Calculated properties

We ran DFT-PBEsol on cadmium substituting for boron in CsBC₄N₄ (space group C2/c) (site fraction 1/4) and found that its M_tot per cell is 1 μ_B and its largest local magnetic moment (spin contribution) is 0.117 μ_B.
When a neutral vacancy on the nitrogen sublattice (site 1 of 3) in In₅N₃P₂ (space group R3m) (30-atom cell, μi = μi(pure element)) is calculated with DFT (r2SCAN), the formation energy E_f is 1.47 eV.
When the (100) facet of Fe₄YSi₂ (space group P4₂/mnm) (thickness t = 3.5 Å) is calculated with PET-OMat-S (machine-learned potential), the surface energy γ is 2.13 J/m^2.
We ran DFT (LDA) on VNbTi₄Si₄ (space group P4/m) (remark: doubtful: it includes the strain energy of another functional's geometry) and found that its E_f is -0.80 eV per atom.
We ran DFT (r2SCAN) on phosphorus substituting for aluminum in chalcopyrite silver aluminum ditelluride (site fraction 1/8) and found that its ΔE_sub is 2.95 eV.
When the (100) facet of CaCs₂Cl₂I₂ (space group I4/mmm) (thickness t = 13.5 Å) is calculated with hybrid DFT (HSE06), the avg. NN distance rNN is 3.116 Å, the z_max − z_min of the slab's atomic positions is 11.27 Å and the closest atom–atom distance is 2.677 Å.
We ran hybrid DFT (HSE06) on Sb substituting for Sn in Sr4SnO6 (space group R-3c) (1 in 4) (remark: doubtful: the cell isn't fully relaxed) and found that its ΔE_sub is 2.19 eV.
We ran hybrid DFT (HSE06) on a neutral rhodium antisite on the copper site in Cu₄RhSc (space group F-43m) (simulation box of 24 atoms) and found that its mean density of states in a window of roughly ±0.4 eV centred on EF is 0.399 states/eV per atom.
We ran r2SCAN+D3(BJ) on an isolated sheet of CuAlTe₂ (copper aluminium ditelluride) (space group Pm) (1 ML) and found that its CBM depth below vacuum is 3.22 eV.
We ran rev-vdW-DF2 on the (0001) surface of La2Pd6P (space group R-3m) (17.0 Å film) and found that its mean density of states in a window of roughly ±0.2 eV centred on EF is 0.509 states/eV per atom.
We ran DFT-PBEsol on a neutral Te vacancy in Hf3S5Te (space group P31m) (54-atom cell, from the pure elements) (remark: doubtful: it includes the strain energy of another functional's geometry) and found that its formation energy E_f is 2.70 eV.
When WTa₃N₄ (space group C2) is calculated with DFT (r2SCAN), the ρ_calc is 15.29 g/cm^3, the avg. NN distance rNN is 2.189 Å, the cell length a is 4.086 Å, the lattice parameter b is 10.18 Å, the length of lattice vector c is 4.085 Å and the angle between the a and c axes of the conventional cell is 90.02 deg.
When the (11-20) facet of Cu₆ZrHf (space group R-3) (thickness t = 3.7 Å) is calculated with DFT-PBEsol, the work function φ is 4.77 eV.
When an isolated sheet of TiHfS₂Se₂ (space group C2/m) (4-layer stack) is calculated with r2SCAN+D3(BJ), the ionization energy is 5.84 eV.
We ran DFT (LDA) on the (010) facet of AlIn₂F₆ (space group C2/m) (thickness t = 7.2 Å) (remark: doubtful) and found that its work function φ is 6.04 eV.
When Pt substituting for Al in B2 NiAl (space group Pm-3m) (1 in 16) is calculated with hybrid DFT (HSE06), the ΔE_sub is 0.41 eV.
We ran DFT (r2SCAN) on AgLi₂NaI₄ (space group Aem2) and found that its incompressibility is 17 GPa.
We ran DFT-PBEsol on CdMgSe₂ (space group Cm) and found that its arithmetic mean of the Voigt and Reuss shear moduli is 15.14 GPa, its E_Hill is 41.25 GPa, its Hill-averaged Poisson ratio is 0.363, its longitudinal sound velocity vl (polycrystalline) is 3.941 km s⁻¹, its polycrystalline transverse sound velocity is 1.829 km s⁻¹ and its ΘD (elastic) is 204.3 K.
When titanium substituting for strontium in rock-salt strontium monoxide (site fraction 1/16) is calculated with DFT-PBEsol (remark: doubtful), the M_tot per cell is 1.78 μ_B and the largest local magnetic moment (spin contribution) is 1.075 μ_B.
We ran DFT-PBEsol on ZrAg₂Sr₂Se₂S₃ (space group C2/m) and found that its average volume per atom is 22.9 Å3/atom.
When nickel substituting for platinum in PtY₂Si₃ (space group P6/mmm) (site fraction 1/4) is calculated with DFT (r2SCAN), the ΔE_sub is 1.19 eV.
When Bi₂CdRa₂ (space group C2/c) is calculated with DFT (r2SCAN), the cell length a is 10.69 Å, the lattice parameter b is 15.04 Å and the length of lattice vector c is 7.449 Å.
When a neutral vacancy on the platinum sublattice (next to 6 In, 4 Pd and 2 Pt) in InPdPt (space group C2/m) (simulation box of 36 atoms) is calculated with r2SCAN+SOC, the mean density of states in a window of roughly ±0.4 eV centred on EF is 0.371 states/eV per atom.
We ran BEEF-vdW on B substituting for N (next to 3 Hf, 2 Ti and 1 Zr) in Hf5ZrTi2N4 (space group P1) (1 in 12) (remark: doubtful: it includes the strain energy of another functional's geometry) and found that its ΔE_sub is 2.31 eV.